formula; symmetry; case; theory; result
Mn3Nb6O11(10-10) slab; P-3m1, #164; top layer a half layer of O, then MnO; r²SCAN+U; site-projected magnetic moment of the outermost Mn atoms 3.85 Bohr magnetons
ZnRhF5; C2/c, #15; point defect V_F, 4e Wyckoff site, (x, y, z) = (0, 0.12, 0.25); r²SCAN with HSE06 band edges; "trap level Et − Ev (+1/0) 0.81 eV; trap depth Ec − Et (+1/0) 2.42 eV; trap level Et − Ev (0/-1) 2.05 eV; trap depth Ec − Et (0/-1) 1.18 eV"
RbTiO(PO4); Pna21; Ga on Ti's site, site 4a at 0.25 0.76 0.82, in the growth that favours it most; r²SCAN with HSE06 band edges; defect formation energy with EF halfway between the VBM and CBM 0.35 eV
Zr2AlC MAX phase; P63/mmc; neutral C vacancy, C-rich; r2SCAN meta-GGA; "energy of formation with atoms fixed at their unrelaxed positions 3.45 eV; ΔM_tot 0.0 Bohr magnetons"
wurtzite GaN; P63mc, #186; nearest-neighbor C_N–C_N pair; r2SCAN meta-GGA; "trap level Et − Ev (+2/-1) 0.41 eV; trap level Et − Ev (-1/-2) 1.28 eV"
ZrMo2O8; C2/c; (001) surface, ending in O over O and O, from the bulk band edges; r2SCAN meta-GGA; electron affinity 5.08 eV
C34H18O20Sr5(001) slab; P-1, #2; top layer 2 H, then a half layer of H, 2 C and 2 C; r²SCAN+rVV10; computed band gap at the surface 3.79 eV
ZnBe3Te4; P-43m, #215; -; r2SCAN meta-GGA; "first-neighbor distance r(Be–Te) 2.47 Å; first-neighbor distance r(Zn–Te) 2.60 Å"